Simulation summary

At the GGA-PBEsol level, tetragonal ScInAl$_{2}$N$_{4}$ (space group P4/mmm) (remark: without LO-TO splitting) shows a highest phonon wavenumber at q = 0 (without LO–TO splitting) of 656 cm-1. At the MACE-MPA-0 (machine-learned potential) level, rhombohedral CsSe$_{3}$Cl (space group R3m) (remark: doubtful: it relaxed to a cell whose proportions differ from the given one's by over 8%; without LO-TO splitting) shows a highest phonon wavenumber at q = 0 (without LO–TO splitting) of 286 cm-1.